We ran r2SCAN+rVV10 on Bi3Sn4 (R-3m) and found that its calculated band gap with spin-orbit coupling is 0.00 eV.